DFT results

Crystal, System, Method, Remark, Result
H-terminated Si(110), "reaction GeH2(g) + H* → GeH3* (insertion in a surface bond) at a surface Si atom, periodic surface cell, 1.25 nm²", rev-vdW-DF2//r²SCAN+rVV10, not checked against measurements, "activation barrier relative to the adsorbed state 0.25 eV; transition-state energy relative to the separated reactants -0.57 eV; Ea,rev 1.33 eV"
amorphous SiO2 with 4.1×10¹⁴ OH/cm², "reaction O-H* + Mo(C6H6)2 → O-Mo(C6H6)(C6H6·H)* at a full inhibitor layer of (dimethylamino)trimethylsilane (bound by SiMe3(NMe2) + H* → SiC3H9* + C2H7N; 2.8 per nm²), less one molecule per cell,, simulation cell cross-section 1.45 nm²", r²SCAN+rVV10, not checked against measurements; one patch of a glass that a learned potential made; the slab has a lower form, activation energy from the adsorbed state 2.19 eV